DFT results

DFT (r2SCAN) gives an O atom (neighbours Ga at 1.89 Å (which has 4 O), In at 2.20 Å (5 O), In at 2.24 Å (5 O); 2.34 Å from the defect) at an O vacancy (charge +1; the missing O was bonded to 3 In; nearest metals In at 2.0 Å, In at 2.2 Å, In at 2.8 Å, Ga at 3.3 Å and Ga at 3.9 Å) in a-In–Ga–Zn–O with cation ratio In:Ga:Zn = 1:2:1 (remark: a learned potential made the glass; this form is never the stable one in HSE06) a s-channel spin population in the atom's projector augmented-wave sphere of 0.008 electrons and a p-projected spin density integrated over the atomic PAW sphere of 0.050 electrons. DFT (r2SCAN) predicts that an O atom (bonded to 1 In and 3 Zn; to 4 Zn without the defect; 3.84 Å from the defect) at interstitial H (charge -1; as a hydroxyl; nearest metals Zn at 2.0 Å, Zn at 2.2 Å, Zn at 2.6 Å, In at 2.6 Å and Zn at 2.7 Å) in amorphous In-Zn oxide (In:Zn = 1:3) (remark: not checked against measurements; a learned potential made the glass; it may ionize in a larger cell; metals trap two of the electrons, and in HSE06 such forms are almost never as stable as charge +1; without the cell's charged background, about 0.2 eV higher per unit of positive charge; with the core hole its sign may differ) has an initial-state oxygen 1s core-electron binding energy minus its mean value in the film without defects of 0.24 eV and an O 1s BE shift (initial state only, same atom, defective minus pristine) of -0.41 eV. DFT (LDA) predicts that wurtzite GaN co-doped with Ca (4.17% of cation sites) and Zr (4.17% of cation sites) (σ = 0, single SQS configuration, Ga44Ca2Zr2N48) (remark: the same calculation in HSE06 missed its lab check) has a calculated energy gap (counting any defect levels) of 2.01 eV. PBEsol on HSE06 geometries predicts that a V_P center in zinc-blende GaP (F-43m) (charge 0, spin 1/2, about Cs symmetry, nucleus: P with 4 Ga at 2.35 to 2.37 Å, 2.35 Å from the atom with the most spin, mean of 2 alike) (remark: this charge is never the stable one) has a Voronoi spin population of the atom of 0.038 electrons.